Computed values

Task: estimate the r2SCAN+rVV10 result for Y2Bi (#129).
Answer: lightness (L*) 68, CIE 1976 a* coordinate 0.00, CIELAB b* (+ yellow, − blue) 0.00 and chroma C* 0.00

Q: What does DFT-r2SCAN give for Ca3Zn2Ga9 (#71)?
A: The lightness (L*) is 84, the CIE 1976 a* coordinate is -2, the CIELAB b* (+ yellow, − blue) is 0.00 and the chroma C* is 2.

Task: estimate the DFT-r2SCAN result for CsCl-type NiSi.
Answer: lightness (L*) 85, CIE 1976 a* coordinate -2, CIELAB b* (+ yellow, − blue) 17 and chroma C* 17

Q: What does DFT-r2SCAN give for Au8GaAl2 (C2/m)?
A: The lightness (L*) is 85, the CIE 1976 a* coordinate is 0.00, the CIELAB b* (+ yellow, − blue) is 1 and the chroma C* is 1.

Q: What does DFT-r2SCAN give for ThTcAl (#62)?
A: The lightness (L*) is 79, the CIE 1976 a* coordinate is 0.00, the CIELAB b* (+ yellow, − blue) is -3 and the chroma C* is 3.

Task: estimate the DFT-r2SCAN result for Ni2SiP (#59).
Answer: lightness (L*) 77, CIE 1976 a* coordinate 1, CIELAB b* (+ yellow, − blue) 3 and chroma C* 3

Q: What does DFT-r2SCAN give for Mg8Pt2Ag (#44)?
A: The lightness (L*) is 89, the CIE 1976 a* coordinate is -3, the CIELAB b* (+ yellow, − blue) is 1 and the chroma C* is 3.

Task: estimate the DFT-r2SCAN result for B2 LuAu (Pm-3m).
Answer: lightness (L*) 73, CIE 1976 a* coordinate 14, CIELAB b* (+ yellow, − blue) 18 and chroma C* 22

Task: estimate the DFT-r2SCAN result for YSc5As6 (C2/m).
Answer: lightness (L*) 70, CIE 1976 a* coordinate 0.00, CIELAB b* (+ yellow, − blue) 1 and chroma C* 1

Q: What does DFT-r2SCAN give for Ba3Au4In4 (I-43m)?
A: The lightness (L*) is 78, the CIE 1976 a* coordinate is -6, the CIELAB b* (+ yellow, − blue) is -3 and the chroma C* is 7.

Q: What does r2SCAN+U give for AgCu3Mn4O12 (Im-3)?
A: The lightness (L*) is 63, the CIE 1976 a* coordinate is -2, the CIELAB b* (+ yellow, − blue) is -4 and the chroma C* is 5.

Q: What does DFT-r2SCAN give for Nb2GaC (#166)?
A: The lightness (L*) is 76, the CIE 1976 a* coordinate is 1, the CIELAB b* (+ yellow, − blue) is 0.00 and the chroma C* is 1.

Q: What does DFT-r2SCAN give for Ti5Si2P (#140)?
A: The lightness (L*) is 76, the CIE 1976 a* coordinate is -2, the CIELAB b* (+ yellow, − blue) is 3 and the chroma C* is 4.

Q: What does DFT-r2SCAN give for Hf2CuN (#63)?
A: The lightness (L*) is 78, the CIE 1976 a* coordinate is 4, the CIELAB b* (+ yellow, − blue) is 5 and the chroma C* is 6.

Q: What does r2SCAN+rVV10 give for MgZnBi (#12)?
A: The lightness (L*) is 80, the CIE 1976 a* coordinate is 1, the CIELAB b* (+ yellow, − blue) is -4 and the chroma C* is 4.

Q: What does DFT-r2SCAN give for Mg3Ni2Pd (P4/mmm)?
A: The lightness (L*) is 79, the CIE 1976 a* coordinate is 5, the CIELAB b* (+ yellow, − blue) is 4 and the chroma C* is 6.

Task: estimate the DFT-r2SCAN result for Sr3Cu2Zn9 (#71).
Answer: lightness (L*) 84, CIE 1976 a* coordinate -1, CIELAB b* (+ yellow, − blue) 6 and chroma C* 6

Q: What does DFT-r2SCAN give for TiV2B (#63)?
A: The lightness (L*) is 79, the CIE 1976 a* coordinate is 0.00, the CIELAB b* (+ yellow, − blue) is 3 and the chroma C* is 3.

Q: What does DFT-r2SCAN give for BaAuGa2Ge (#119)?
A: The lightness (L*) is 81, the CIE 1976 a* coordinate is -2, the CIELAB b* (+ yellow, − blue) is 2 and the chroma C* is 3.

Task: estimate the DFT-r2SCAN result for CoNiPt4 (#123).
Answer: lightness (L*) 87, CIE 1976 a* coordinate 0.00, CIELAB b* (+ yellow, − blue) 3 and chroma C* 3

Q: What does DFT-r2SCAN give for CaAgGa6 (P4/mmm)?
A: The lightness (L*) is 83, the CIE 1976 a* coordinate is 1, the CIELAB b* (+ yellow, − blue) is -1 and the chroma C* is 2.

Q: What does DFT-r2SCAN give for RbAu5 (#191)?
A: The lightness (L*) is 77, the CIE 1976 a* coordinate is -5, the CIELAB b* (+ yellow, − blue) is 5 and the chroma C* is 7.

Q: What does DFT-r2SCAN give for HfTaN2 (#57)?
A: The lightness (L*) is 65, the CIE 1976 a* coordinate is -2, the CIELAB b* (+ yellow, − blue) is -4 and the chroma C* is 4.

Task: estimate the DFT-r2SCAN result for Y2Ni3Si5 (#72).
Answer: lightness (L*) 75, CIE 1976 a* coordinate 0.00, CIELAB b* (+ yellow, − blue) 0.00 and chroma C* 0.00